Computed values

When Au substituting for Pd in La2PdAgSb4 (P-4m2) (1 in 4) is calculated with r²SCAN-L, the density of states within about 0.4 eV of the Fermi energy is 0.497 states/eV per atom.
We ran r²SCAN+D3(BJ) on a (11-20)-oriented surface of Ga2Al2NP3 (R3m, rhombohedral) (3.7 Å thin film) and found that its electron affinity is 3.40 eV.
When a neutral Lu vacancy defect (Vac_Lu) in lutetium tantalate (P21/c, monoclinic) (48-atom supercell) is calculated with DFT-r2SCAN, the net spin magnetization integrated over the cell is 3 μ_B and the maximum atom-resolved spin moment is 0.752 μ_B.
We ran HSE06@PBE on a sheet of InGaSSe (Cm) (3 layers) and found that its calculated energy gap is 2.13 eV.
When the (11-20) surface of MgPbSnS3 (P3m1) (4.0 Å film) is calculated with DFT-PBEsol, the surface energy is 0.23 J/m².
When TiGa6AlAs8 (P1, triclinic) (dopants far apart) is calculated with DFT-PBEsol, the energy of the pair relative to the two isolated defects is -0.222 eV.
When a Pb substitutional on In (Pb_In) (site 2 of 6) in In6NP3As2 (Pm, monoclinic) (1 out of 12) is calculated with DFT-HSE06, the calculated highest occupied to lowest unoccupied eigenvalue gap is 0.000 eV.
We ran DFT-r2SCAN on a (110)-oriented surface of magnesium boron nitride (P4/mmm, tetragonal) (4.4 Å thin film) and found that its calculated direct band gap is 1.728 eV.
When a (100)-oriented surface of cadmium(II) oxide (I4/m, tetragonal) (9.0 Å thin film) is calculated with HISS, the E_vac − E_VBM is 6.06 eV.
We ran DFT-PBEsol on a (10-10)-oriented surface of FeCo5 (P-3m1, trigonal) (10.2 Å thin film) (remark: doubtful: the cells may differ in a second way, such as a distortion that only some of them made, so their differences needn't come from the stated change) and found that its surface energy is 2.74 J/m².
When the (100) surface of AuCu3 (I4/mmm) (5.6 Å film) is calculated with DFT-HSE06 (remark: doubtful: it includes the strain energy of another functional's geometry), the surface energy is 1.28 J/m².
We ran DFT-HSE06 on Ag2SnAsSe4 (P1, triclinic) (remark: doubtful: the cell's symmetry or starting geometry may have kept it from a lower structure) and found that its density of states within about 0.4 eV of the Fermi energy is 0.338 states/eV per atom.
When a (10-11)-oriented surface of Rh2ZnSn4 (R-3m, rhombohedral) (3.7 Å thin film) is calculated with r²SCAN+D3(BJ)-ATM, the vacuum work function is 4.34 eV.
We ran DFT (LDA) on the (110) surface of LiI (Fm-3m) (4.2 Å film) and found that its E_vac − E_VBM is 6.26 eV. In the lab, LiI (Fm-3m) shows an ionisation energy of 7.3 eV (photoemission threshold).
When In3GaSb2Bi2 (C2, monoclinic) is calculated with v2-sregTM, the calculated energy gap is 0.00 eV.
We ran DFT-r2SCAN on As substituting for Ge (site 2 of 2) in Pd2Ge (P31m) (1 in 9) and found that its density of states within about 0.4 eV of the Fermi energy is 0.209 states/eV per atom.